Simulation summary

Formula & Symmetry & System & Method & Remark & Result \\
\hline
F6PdZn & R-3, rhombohedral & Ga_Zn center, 1 out of 4 & r²SCAN & - & unit-cell parameter a 4.961 angstrom; c-axis lattice parameter 13.63 angstrom; avg. dopant–NN distance (6 neighbors) 1.899 angstrom; relative change in volume per atom 0.185 % \\
Ag3Sn4 & P-1, triclinic & - & r²SCAN & - & unit-cell parameter a 4.446 angstrom; cell parameter along the b axis 5.846 angstrom; c-axis lattice parameter 6.985 angstrom \\
Cu11SbAs4Se16 & P1 & - & r²SCAN & - & unit-cell parameter a 7.757 angstrom; cell parameter along the b axis 7.873 angstrom; c-axis lattice parameter 12.53 angstrom \\
CaCoF5 & C2/c, monoclinic & Bi_Ca center, 1 out of 4 & r²SCAN & not the ground state & unit-cell parameter a 9.006 angstrom; cell parameter along the b axis 6.535 angstrom; c-axis lattice parameter 7.599 angstrom; avg. dopant–NN distance (7 neighbors) 2.323 angstrom; relative change in volume per atom 1.725 % \\
Ni2PdTi2 & P4/mbm, tetragonal & - & r²SCAN & - & unit-cell parameter a 6.817 angstrom; c-axis lattice parameter 2.910 angstrom; volumetric mass density 7.846 g/cc; avg. NN distance rNN 2.479 angstrom; shortest interatomic contact 2.427 angstrom \\
Al7As3P4 & P1, triclinic & - & HSE & - & unit-cell parameter a 5.560 angstrom; cell parameter along the b axis 6.812 angstrom; c-axis lattice parameter 8.783 angstrom \\
double perovskite AlCa2O6Ta & - & - & HSE & - & unit-cell parameter a 5.360 angstrom; cell parameter along the b axis 5.422 angstrom; c-axis lattice parameter 9.297 angstrom; volumetric mass density 5.769 g/cc; avg. NN distance rNN 2.008 angstrom; β angle of the conventional unit cell 125.1 degrees \\
La3NiIn5 & P31m & Sn substituting for In (9-fold site), 1 in 15 & r²SCAN & - & unit-cell parameter a 7.716 angstrom; c-axis lattice parameter 4.638 angstrom; avg. dopant–NN distance (9 neighbors) 3.246 angstrom; relative change in volume per atom 0.173 % \\
Al2Ga2NP3 & Cm, monoclinic & - & r²SCAN & - & unit-cell parameter a 6.412 angstrom; cell parameter along the b axis 3.708 angstrom; c-axis lattice parameter 12.19 angstrom; volumetric mass density 3.441 g/cc; avg. NN distance rNN 2.208 angstrom; average Ga nearest-neighbor distance 2.079 angstrom \\
Rb2ThSnS4 & P2/m & Na substituting for Rb (site 2 of 2), 1 in 8 & r²SCAN & - & unit-cell parameter a 7.389 angstrom; cell parameter along the b axis 4.240 angstrom; c-axis lattice parameter 7.946 angstrom; relative change in volume per atom -0.631 % \\
NbW2 & Fd-3m & Na substituting for Nb, 1 in 8 & r²SCAN & - & unit-cell parameter a 7.494 angstrom; avg. dopant–NN distance (16 neighbors) 3.134 angstrom; relative change in volume per atom 0.356 % \\
AgPd4 & R-3m, rhombohedral & - & r²SCAN & - & unit-cell parameter a 2.778 angstrom; c-axis lattice parameter 34.38 angstrom; volumetric mass density 11.56 g/cc; avg. NN distance rNN 2.774 angstrom; shortest interatomic contact 2.772 angstrom \\